DFT results

[Boltzmann equation in the hybrid HSE06] AlSiCN [P3m1], temperature: 300: HSE06-BTE ⟨κl⟩ at room temperature = 313.57 W/mK, smallest eigenvalue of κ_lat (HSE06, phonon BTE, T = 300 K) = 240.46 W/mK, max-to-min anisotropy ratio of the phonon thermal conductivity at room temperature from HSE06 BTE calculations = 1.46, HSE06-BTE average phonon linewidth normalized by frequency at room temperature = 0.20 %, wave-like tunneling fraction of κL at room temperature from the Boltzmann transport equation with HSE06 = 0.00 %
[r2SCAN] orthorhombic ScFe₆Al₆ [Immm, #71]: V/N = 13.7 Å3/atom
[r²SCANh] monoclinic AcSiS₃ [P2₁/c, #14] (remark: without LO-TO splitting): top zone-centre optical mode = 601 1/cm
[r2SCAN] orthorhombic CuBSeS [I2₁2₁2₁, #24]: theoretical density = 4.99 g/cm^3, E_hull (compound itself excluded from the hull) = 37 meV atom⁻¹, cohesion energy = 4.20 eV atom⁻¹